## ordered Na0.5Li0.5AlO2 (C2/m)
DFT (PBEsol) results
a: 10.23 angstrom
lattice parameter b: 2.844 angstrom
c-axis lattice parameter: 4.937 angstrom
ρ: 3.462 g/cm^3
mean nearest-neighbor separation: 1.988 angstrom
conventional-cell β: 98.95 °

## tetragonal PdS
DFT (PBE) results
a: 6.508 angstrom
c-axis lattice parameter: 6.666 angstrom
lab value: a = 6.429, c = 6.608 Å (PdS type, tP16)

## ZrCuSi2 (P4/nmm), indium at the silicon position (In_Si) (8-fold site), 1 out of 16
DFT (PBEsol) results
a: 3.700 angstrom
c-axis lattice parameter: 8.963 angstrom
⟨d⟩ from the doped site to its 8 NNs: 2.807 angstrom
ΔV_atom/V_atom: 1.613 %

## SiSn (P3m1), Ge substituting for Si (next to 4 Si), 1 in 12
DFT (PBEsol) results
a: 4.211 angstrom
c-axis lattice parameter: 10.52 angstrom
⟨d⟩ from the doped site to its 4 NNs: 2.520 angstrom
ΔV_atom/V_atom: 0.654 %

## GeSb2SeTe3, Br substituting for Se in a sheet, 1 in 4
DFT (PBEsol) results
a: 4.194 angstrom
distance between the outermost atomic planes: 10.66 angstrom
⟨d⟩ from the doped site to its 3 NNs: 2.893 angstrom
areal strain based on area per atom: 3.289 %

## LiAlPI (R3m), Zn substituting for Li, 1 in 7
DFT (LDA) results
a: 4.184 angstrom
c-axis lattice parameter: 19.63 angstrom
⟨d⟩ from the doped site to its 3 NNs: 2.325 angstrom
ΔV_atom/V_atom: 1.087 %

## Se2S (C2)
PBE+D3(BJ) results
a: 6.900 angstrom
lattice parameter b: 4.238 angstrom
c-axis lattice parameter: 4.902 angstrom
ρ: 4.404 g/cm^3
mean nearest-neighbor separation: 2.270 angstrom
avg. distance from Se to its 2 NNs: 2.351 angstrom

## Ga2AlN3 (Imm2)
DFT (PBEsol) results
a: 3.154 angstrom
lattice parameter b: 9.460 angstrom
c-axis lattice parameter: 4.454 angstrom
ρ: 5.210 g/cm^3
mean nearest-neighbor separation: 1.909 angstrom
shortest interatomic contact: 1.889 angstrom

## Ru3Ni (Cmc21)
DFT (PBE) results
a: 8.488 angstrom
lattice parameter b: 5.329 angstrom
c-axis lattice parameter: 4.651 angstrom
ρ: 11.43 g/cm^3
mean nearest-neighbor separation: 2.618 angstrom
shortest interatomic contact: 2.617 angstrom

## TiGeSi (F222)
DFT (PBE) results
a: 4.935 angstrom
lattice parameter b: 8.471 angstrom
c-axis lattice parameter: 8.700 angstrom
ρ: 5.428 g/cm^3
mean nearest-neighbor separation: 2.596 angstrom
shortest interatomic contact: 2.594 angstrom

## Si2GeN4 (P2_1/m), sulfur at the nitrogen position (S_N) (site 2 of 4), 1 out of 16
DFT (PBEsol) results
a: 7.860 angstrom
lattice parameter b: 3.004 angstrom
c-axis lattice parameter: 8.006 angstrom
⟨d⟩ from the doped site to its 3 NNs: 2.168 angstrom
ΔV_atom/V_atom: 4.527 %

## low cristobalite (SiO2)
DFT (PBEsol) results
a: 5.027 angstrom
c-axis lattice parameter: 7.006 angstrom
ρ: 2.254 g/cm^3
mean nearest-neighbor separation: 1.620 angstrom
shortest interatomic contact: 1.620 angstrom
lab value: a = 4.97, c = 6.94 Å (low-cristobalite), density = 2.26 g/cm³ (cristobalite, X-ray density, phase in fly ash sintered at 1200 C, X-ray diffraction)